| Formula | Symmetry | Functional | Remark | Highest phonon wavenumber at q = 0 (without LO–TO splitting) [cm⁻¹] |
|---|---|---|---|---|
| Be3 Cd2 S7 Zn2 | R3m | MACE-MPA-0+D3(BJ) (machine-learned potential) | without LO-TO splitting | 605 |